## GeSc2Te4 in I-4m2
DFT-PBEsol results
V/N: 28.6 Å3/atom

## ZrTiGe2 in R-3m
DFT-PBE results
V/N: 19.0 Å3/atom

## ThAl3 in P6_3/mmc
DFT-PBEsol results
V/N: 20.8 Å3/atom

## PbSnSSe in R3m
DFT-PBE results
V/N: 27.5 Å3/atom

## LiZr2Sb3 in P-4m2
PET-OMAD-S (machine-learned potential) results
V/N: 22.1 Å3/atom

## Pt4SeS7 in P3m1
PBE+D3(BJ) results
V/N: 17.6 Å3/atom

## ordered Ta0.5Nb0.5N in P-6m2
PET-OMAD-S (machine-learned potential) results
V/N: 10.4 Å3/atom

## PdNiGe2 in Pmn2_1
DFT-PBEsol results
V/N: 14.5 Å3/atom

## ordered InSe0.5S0.5 in Pmn2_1
r²SCAN+D3(BJ)-ATM results
V/N: 25.5 Å3/atom

## In3AlGa2N6 in Cm
GFN1-xTB (tight binding) results
V/N: 14.8 Å3/atom

## GaVC2 in R3m
PET-OMat-S (machine-learned potential) results
V/N: 12.3 Å3/atom

## ordered Al0.25Ga0.75H3 in R-3m
AM05 results
V/N: 12.5 Å3/atom

## SnSi2GeO8 in C2
DFT-r2SCAN results
V/N: 15.1 Å3/atom

## ordered Sn0.5Ge0.5 in Pmma
SevenNet-l3i5 (machine-learned potential) results
V/N: 29.2 Å3/atom

## HfWVC3 in P3m1
PET-OMAD-S (machine-learned potential) results
V/N: 10.3 Å3/atom

## ordered Cd0.5Hg0.5Te in P-4m2
MACE-MPA-0 (machine-learned potential) results
V/N: 36.9 Å3/atom

## Mg4ZnHg3Se2Te6 in Cm
DFT-PBE results
V/N: 32.8 Å3/atom

## L10 CoPd
DFT (LDA) results
V/N: 12.3 Å3/atom

## YScTa2O8 in P2
MACE-MPA-0 (machine-learned potential) results
V/N: 12.6 Å3/atom

## PtAg3Cu4 in R3m
PET-OMat-S (machine-learned potential) results
V/N: 14.6 Å3/atom

## Na2LiN3C3O3 in Cm
MACE-MPA-0+D3(BJ) (machine-learned potential) results
V/N: 13.5 Å3/atom

## ordered Ge0.5Si0.5O2 in P2_1
DFT-r2SCAN results
V/N: 15.4 Å3/atom

## RbK5Cl6 in C2/m
DFT-PBEsol results
V/N: 30.9 Å3/atom

## Al2NP in P3m1
DFT-PBEsol results
V/N: 15.0 Å3/atom